{"compound": "LaPd2In4", "space_group": "Pnma, no. 62", "method": "DFT-r2SCAN", "mean Bader charge (La) [e]": 1.41, "mean Bader charge (Pd) [e]": -0.99, "mean Bader charge (In) [e]": 0.14}
{"compound": "V6GaSn", "space_group": "Pm-3", "method": "DFT-r2SCAN", "mean Bader charge (V) [e]": 0.41, "mean Bader charge (Ga) [e]": -1.14, "mean Bader charge (Sn) [e]": -1.31}
{"compound": "La4AgGa3", "space_group": "P4/mmm", "method": "DFT-r2SCAN", "mean Bader charge (La) [e]": 1.24, "mean Bader charge (Ag) [e]": -1.06, "mean Bader charge (Ga) [e]": -1.30}
{"compound": "Ag3(PO4)2", "space_group": "P2_1/c, no. 14", "method": "DFT-r2SCAN", "mean Bader charge (Ag) [e]": 1.12, "mean Bader charge (P) [e]": 3.84, "mean Bader charge (O) [e]": -1.38}
{"compound": "Ca2Pt4CuAs3", "space_group": "P-4m2", "method": "DFT-r2SCAN", "mean Bader charge (Ca) [e]": 1.47, "mean Bader charge (Pt) [e]": -0.77, "mean Bader charge (Cu) [e]": 0.17, "mean Bader charge (As) [e]": -0.01}
{"compound": "EuOsIrSi2", "space_group": "I-4m2", "method": "DFT-r2SCAN", "mean Bader charge (Eu) [e]": 1.44, "mean Bader charge (Os) [e]": -1.39, "mean Bader charge (Ir) [e]": -1.59, "mean Bader charge (Si) [e]": 0.77}
{"compound": "LiAc3Cr2O9", "space_group": "C2, no. 5", "method": "r²SCAN+U", "mean Bader charge (Li) [e]": 0.90, "mean Bader charge (Cr) [e]": 2.04, "mean Bader charge (Ac) [e]": 2.29, "mean Bader charge (O) [e]": -1.32}
{"compound": "TaAl", "space_group": "Cmcm", "method": "DFT-r2SCAN", "mean Bader charge (Ta) [e]": 0.04, "mean Bader charge (Al) [e]": -0.04}
{"compound": "La3Au2Al7", "space_group": "R-3m", "method": "DFT-r2SCAN", "mean Bader charge (La) [e]": 1.24, "mean Bader charge (Au) [e]": -2.20, "mean Bader charge (Al) [e]": 0.10}
{"compound": "C14H18CuN4O14", "space_group": "P-1, no. 2", "method": "r²SCAN+rVV10", "mean Bader charge (N) [e]": -0.22, "mean Bader charge (H) [e]": 0.35, "mean Bader charge (Cu) [e]": 1.23, "mean Bader charge (C) [e]": 0.47, "mean Bader charge (O) [e]": -0.94}
{"compound": "C11H9NO4", "space_group": "P-1", "method": "r²SCAN+rVV10", "mean Bader charge (C) [e]": 0.37, "mean Bader charge (H) [e]": 0.25, "mean Bader charge (O) [e]": -1.25, "mean Bader charge (N) [e]": -1.36}
{"compound": "Ni3RhSe6", "space_group": "R3, no. 146", "method": "DFT-r2SCAN", "mean Bader charge (Ni) [e]": 0.53, "mean Bader charge (Rh) [e]": 0.32, "mean Bader charge (Se) [e]": -0.32}